DFT results

According to r²SCAN, gadolinium tungstate (Gd2W3O12) (C2/c, no. 15) has a square root of the a-axis mean-square displacement of O at 298 K of 0.100 Å, an O rms displacement from equilibrium along b, ⟨u_b²⟩^(1/2), at 298 K of 0.100 Å and a square root of the c-axis mean-square displacement (MSD) of O at 298 K of 0.103 Å.
According to r2SCAN+rVV10, ZnS2O6F2 (P-3) has a square root of the c-axis mean-square displacement (MSD) of Zn at 298 K of 0.141 Å, an rms vibrational amplitude of zinc in a direction perpendicular to c at 298 K of 0.109 Å, a square root of the c-axis mean-square displacement (MSD) of S at 298 K of 0.123 Å, an rms vibrational amplitude of sulfur in a direction perpendicular to c at 298 K of 0.108 Å, a square root of the c-axis mean-square displacement (MSD) of O at 298 K of 0.160 Å and an rms vibrational amplitude of oxygen in a direction perpendicular to c at 298 K of 0.123 Å.
According to r2SCAN+rVV10, Zn3TeSe2 (Cc, no. 9) has a square root of the a-axis mean-square displacement of Se at 298 K of 0.098 Å, a Se rms displacement from equilibrium along b, ⟨u_b²⟩^(1/2), at 298 K of 0.098 Å and a square root of the c-axis mean-square displacement (MSD) of Se at 298 K of 0.100 Å.
According to r²SCAN, CuMg2V2O8 (P2_1/c, no. 14) has a square root of the a-axis mean-square displacement of Cu at 298 K of 0.091 Å, a Cu rms displacement from equilibrium along b, ⟨u_b²⟩^(1/2), at 298 K of 0.062 Å, a square root of the c-axis mean-square displacement (MSD) of Cu at 298 K of 0.081 Å, a square root of the a-axis mean-square displacement of Mg at 298 K of 0.080 Å, a Mg rms displacement from equilibrium along b, ⟨u_b²⟩^(1/2), at 298 K of 0.082 Å and a square root of the c-axis mean-square displacement (MSD) of Mg at 298 K of 0.073 Å.
According to r2SCAN+rVV10, KBiP2Se6 (P21) has a square root of the a-axis mean-square displacement of K at 298 K of 0.180 Å, a K rms displacement from equilibrium along b, ⟨u_b²⟩^(1/2), at 298 K of 0.169 Å, a square root of the c-axis mean-square displacement (MSD) of K at 298 K of 0.171 Å, a square root of the a-axis mean-square displacement of Bi at 298 K of 0.150 Å, a Bi rms displacement from equilibrium along b, ⟨u_b²⟩^(1/2), at 298 K of 0.144 Å and a square root of the c-axis mean-square displacement (MSD) of Bi at 298 K of 0.168 Å.
According to r²SCAN, Cs2SnAs2O6 (P-3m1) has a square root of the c-axis mean-square displacement (MSD) of Cs at 298 K of 0.137 Å, an rms vibrational amplitude of cesium in a direction perpendicular to c at 298 K of 0.160 Å, a square root of the c-axis mean-square displacement (MSD) of Sn at 298 K of 0.126 Å, an rms vibrational amplitude of tin in a direction perpendicular to c at 298 K of 0.066 Å, a square root of the c-axis mean-square displacement (MSD) of As at 298 K of 0.118 Å and an rms vibrational amplitude of arsenic in a direction perpendicular to c at 298 K of 0.077 Å.
At the r2SCAN+U level, SrMgCr(PO4)2 (P-1, no. 2) shows a square root of the a-axis mean-square displacement of Cr at 298 K of 0.078 Å, a Cr rms displacement from equilibrium along b, ⟨u_b²⟩^(1/2), at 298 K of 0.078 Å, a square root of the c-axis mean-square displacement (MSD) of Cr at 298 K of 0.074 Å, a square root of the a-axis mean-square displacement of P at 298 K of 0.069 Å, a P rms displacement from equilibrium along b, ⟨u_b²⟩^(1/2), at 298 K of 0.066 Å and a square root of the c-axis mean-square displacement (MSD) of P at 298 K of 0.073 Å.
According to r2SCAN+U, Ti2VO4 (Fdd2, no. 43) has a square root of the a-axis mean-square displacement of Ti at 298 K of 0.064 Å, a Ti rms displacement from equilibrium along b, ⟨u_b²⟩^(1/2), at 298 K of 0.069 Å, a square root of the c-axis mean-square displacement (MSD) of Ti at 298 K of 0.056 Å, a square root of the a-axis mean-square displacement of V at 298 K of 0.057 Å, a V rms displacement from equilibrium along b, ⟨u_b²⟩^(1/2), at 298 K of 0.064 Å and a square root of the c-axis mean-square displacement (MSD) of V at 298 K of 0.063 Å.
According to r2SCAN+rVV10, Ag2S (P21212) has a square root of the a-axis mean-square displacement of Ag at 298 K of 0.138 Å, an Ag rms displacement from equilibrium along b, ⟨u_b²⟩^(1/2), at 298 K of 0.128 Å, a square root of the c-axis mean-square displacement (MSD) of Ag at 298 K of 0.178 Å, a square root of the a-axis mean-square displacement of S at 298 K of 0.135 Å, a S rms displacement from equilibrium along b, ⟨u_b²⟩^(1/2), at 298 K of 0.126 Å and a square root of the c-axis mean-square displacement (MSD) of S at 298 K of 0.116 Å.
At the r2SCAN+U level, Sr3Fe2O4Cl2 (I4/mmm, no. 139) shows a square root of the c-axis mean-square displacement (MSD) of Sr at 298 K of 0.090 Å, an rms vibrational amplitude of strontium in a direction perpendicular to c at 298 K of 0.083 Å, a square root of the c-axis mean-square displacement (MSD) of Fe at 298 K of 0.087 Å, an rms vibrational amplitude of iron in a direction perpendicular to c at 298 K of 0.067 Å, a square root of the c-axis mean-square displacement (MSD) of O at 298 K of 0.116 Å and an rms vibrational amplitude of oxygen in a direction perpendicular to c at 298 K of 0.078 Å.
According to r²SCAN, RbSr(CO3)F (P-6m2, no. 187) has a square root of the c-axis mean-square displacement (MSD) of O at 298 K of 0.177 Å, an rms vibrational amplitude of oxygen in a direction perpendicular to c at 298 K of 0.097 Å, a square root of the c-axis mean-square displacement (MSD) of F at 298 K of 0.093 Å and an rms vibrational amplitude of fluorine in a direction perpendicular to c at 298 K of 0.189 Å.
At the r2SCAN+rVV10 level, Ba2GaSnP (P2_1/m, no. 11) shows a square root of the a-axis mean-square displacement of Sn at 298 K of 0.117 Å, a Sn rms displacement from equilibrium along b, ⟨u_b²⟩^(1/2), at 298 K of 0.101 Å, a square root of the c-axis mean-square displacement (MSD) of Sn at 298 K of 0.130 Å, a square root of the a-axis mean-square displacement of P at 298 K of 0.112 Å, a P rms displacement from equilibrium along b, ⟨u_b²⟩^(1/2), at 298 K of 0.111 Å and a square root of the c-axis mean-square displacement (MSD) of P at 298 K of 0.119 Å.
According to r²SCAN, Na2LiGaAs2 (Cmce) has a square root of the a-axis mean-square displacement of Ga at 298 K of 0.094 Å, a Ga rms displacement from equilibrium along b, ⟨u_b²⟩^(1/2), at 298 K of 0.103 Å, a square root of the c-axis mean-square displacement (MSD) of Ga at 298 K of 0.095 Å, a square root of the a-axis mean-square displacement of As at 298 K of 0.097 Å, an As rms displacement from equilibrium along b, ⟨u_b²⟩^(1/2), at 298 K of 0.099 Å and a square root of the c-axis mean-square displacement (MSD) of As at 298 K of 0.097 Å.
According to r2SCAN+U, Sr2FePtO6 (P21/c) has a square root of the a-axis mean-square displacement of Pt at 298 K of 0.050 Å, a Pt rms displacement from equilibrium along b, ⟨u_b²⟩^(1/2), at 298 K of 0.051 Å, a square root of the c-axis mean-square displacement (MSD) of Pt at 298 K of 0.050 Å, a square root of the a-axis mean-square displacement of O at 298 K of 0.090 Å, an O rms displacement from equilibrium along b, ⟨u_b²⟩^(1/2), at 298 K of 0.095 Å and a square root of the c-axis mean-square displacement (MSD) of O at 298 K of 0.090 Å.
At the r²SCAN level, SrPd2Ge2 (I4/mmm, no. 139) shows a square root of the c-axis mean-square displacement (MSD) of Sr at 298 K of 0.094 Å, an rms vibrational amplitude of strontium in a direction perpendicular to c at 298 K of 0.096 Å, a square root of the c-axis mean-square displacement (MSD) of Pd at 298 K of 0.096 Å, an rms vibrational amplitude of palladium in a direction perpendicular to c at 298 K of 0.126 Å, a square root of the c-axis mean-square displacement (MSD) of Ge at 298 K of 0.104 Å and an rms vibrational amplitude of germanium in a direction perpendicular to c at 298 K of 0.104 Å.
At the r2SCAN+rVV10 level, PdSiSeS2 (C2/m) shows a square root of the a-axis mean-square displacement of Se at 298 K of 0.133 Å, a Se rms displacement from equilibrium along b, ⟨u_b²⟩^(1/2), at 298 K of 0.090 Å, a square root of the c-axis mean-square displacement (MSD) of Se at 298 K of 0.107 Å, a square root of the a-axis mean-square displacement of S at 298 K of 0.146 Å, a S rms displacement from equilibrium along b, ⟨u_b²⟩^(1/2), at 298 K of 0.088 Å and a square root of the c-axis mean-square displacement (MSD) of S at 298 K of 0.110 Å.
At the r²SCAN level, Sr2PN3 (Cmce, no. 64) shows a square root of the a-axis mean-square displacement of Sr at 298 K of 0.075 Å, a Sr rms displacement from equilibrium along b, ⟨u_b²⟩^(1/2), at 298 K of 0.081 Å, a square root of the c-axis mean-square displacement (MSD) of Sr at 298 K of 0.075 Å, a square root of the a-axis mean-square displacement of P at 298 K of 0.056 Å, a P rms displacement from equilibrium along b, ⟨u_b²⟩^(1/2), at 298 K of 0.061 Å and a square root of the c-axis mean-square displacement (MSD) of P at 298 K of 0.057 Å.
At the r2SCAN+rVV10 level, Ac2NI2Cl (Ibam) shows a square root of the a-axis mean-square displacement of I at 298 K of 0.140 Å, an I rms displacement from equilibrium along b, ⟨u_b²⟩^(1/2), at 298 K of 0.116 Å, a square root of the c-axis mean-square displacement (MSD) of I at 298 K of 0.118 Å, a square root of the a-axis mean-square displacement of Cl at 298 K of 0.099 Å, a Cl rms displacement from equilibrium along b, ⟨u_b²⟩^(1/2), at 298 K of 0.133 Å and a square root of the c-axis mean-square displacement (MSD) of Cl at 298 K of 0.094 Å.
According to r2SCAN+rVV10, YBi2Cu2O4Se2 (I4/mmm, no. 139) has a square root of the c-axis mean-square displacement (MSD) of Y at 298 K of 0.085 Å, an rms vibrational amplitude of yttrium in a direction perpendicular to c at 298 K of 0.067 Å, a square root of the c-axis mean-square displacement (MSD) of Bi at 298 K of 0.077 Å, an rms vibrational amplitude of bismuth in a direction perpendicular to c at 298 K of 0.072 Å, a square root of the c-axis mean-square displacement (MSD) of Cu at 298 K of 0.123 Å and an rms vibrational amplitude of copper in a direction perpendicular to c at 298 K of 0.110 Å.
According to r2SCAN+rVV10, AgGe2AsSe6 (C2/c, no. 15) has a square root of the a-axis mean-square displacement of As at 298 K of 0.131 Å, an As rms displacement from equilibrium along b, ⟨u_b²⟩^(1/2), at 298 K of 0.119 Å, a square root of the c-axis mean-square displacement (MSD) of As at 298 K of 0.146 Å, a square root of the a-axis mean-square displacement of Se at 298 K of 0.119 Å, a Se rms displacement from equilibrium along b, ⟨u_b²⟩^(1/2), at 298 K of 0.151 Å and a square root of the c-axis mean-square displacement (MSD) of Se at 298 K of 0.132 Å.
According to r2SCAN+rVV10, Ba2ZnAsN (P2_1/m, no. 11) has a square root of the a-axis mean-square displacement of As at 298 K of 0.100 Å, an As rms displacement from equilibrium along b, ⟨u_b²⟩^(1/2), at 298 K of 0.087 Å, a square root of the c-axis mean-square displacement (MSD) of As at 298 K of 0.119 Å, a square root of the a-axis mean-square displacement of N at 298 K of 0.099 Å, a N rms displacement from equilibrium along b, ⟨u_b²⟩^(1/2), at 298 K of 0.111 Å and a square root of the c-axis mean-square displacement (MSD) of N at 298 K of 0.127 Å.
At the r²SCAN level, Ba2Sc2O5 (Pbam, no. 55) shows a square root of the a-axis mean-square displacement of Ba at 298 K of 0.084 Å, a Ba rms displacement from equilibrium along b, ⟨u_b²⟩^(1/2), at 298 K of 0.082 Å, a square root of the c-axis mean-square displacement (MSD) of Ba at 298 K of 0.078 Å, a square root of the a-axis mean-square displacement of Sc at 298 K of 0.064 Å, a Sc rms displacement from equilibrium along b, ⟨u_b²⟩^(1/2), at 298 K of 0.065 Å and a square root of the c-axis mean-square displacement (MSD) of Sc at 298 K of 0.068 Å.
At the r2SCAN+U level, Ca2MnGeO6 (P21/c) shows a square root of the a-axis mean-square displacement of Ge at 298 K of 0.053 Å, a Ge rms displacement from equilibrium along b, ⟨u_b²⟩^(1/2), at 298 K of 0.052 Å, a square root of the c-axis mean-square displacement (MSD) of Ge at 298 K of 0.053 Å, a square root of the a-axis mean-square displacement of O at 298 K of 0.072 Å, an O rms displacement from equilibrium along b, ⟨u_b²⟩^(1/2), at 298 K of 0.076 Å and a square root of the c-axis mean-square displacement (MSD) of O at 298 K of 0.074 Å.
At the r²SCAN level, LaY3O6 (C2, no. 5) shows a square root of the a-axis mean-square displacement of O at 298 K of 0.079 Å, an O rms displacement from equilibrium along b, ⟨u_b²⟩^(1/2), at 298 K of 0.079 Å and a square root of the c-axis mean-square displacement (MSD) of O at 298 K of 0.079 Å.